DFT results

calcium gallium oxide Ca3Ga2O6 [I4/mmm]; DFT-r2SCAN; gallium 4s occupation number per atom: 0.5; DOS-weighted average of E − E_VBM over occupied Ga 4s states: -6.35 eV; gallium 4p occupation number per atom: 0.8; DOS-weighted average of E − E_VBM over occupied Ga 4p states: -3.92 eV; oxygen 2p occupation number per atom: 5.2; DOS-weighted average of E − E_VBM over occupied O 2p states: -2.33 eV
TiCoIn [Cmcm]; DFT-r2SCAN; titanium 3d occupation number per atom: 2.9; barycentre of the filled part of the Ti 3d band referenced to the Fermi energy: -2.09 eV; cobalt 3d occupation number per atom: 7.9; barycentre of the filled part of the Co 3d band referenced to the Fermi energy: -2.16 eV; indium 5s occupation number per atom: 1.2; barycentre of the filled part of the In 5s band referenced to the Fermi energy: -5.69 eV
Pt6AuSn intermetallic [P4/mmm]; DFT-r2SCAN; platinum 5d occupation number per atom: 9.0; barycentre of the filled part of the Pt 5d band referenced to the Fermi energy: -3.16 eV; gold 5d occupation number per atom: 9.6; barycentre of the filled part of the Au 5d band referenced to the Fermi energy: -4.29 eV; tin 5s occupation number per atom: 1.4; barycentre of the filled part of the Sn 5s band referenced to the Fermi energy: -8.68 eV
cesium indium chloride Cs3InCl4 [Cmcm]; r²SCAN+rVV10; cesium 5p occupation number per atom: 6.0; DOS-weighted average of E − E_VBM over occupied Cs 5p states: -7.59 eV; indium 5s occupation number per atom: 1.8; DOS-weighted average of E − E_VBM over occupied In 5s states: -2.33 eV; indium 5p occupation number per atom: 1.0; chlorine 3p occupation number per atom: 5.7